compound  symmetry  method  bulk modulus K [GPa]
Hf8C2N3  C2/m  DFT-r2SCAN  201
Hf8C7  Fm-3m  DFT-r2SCAN  225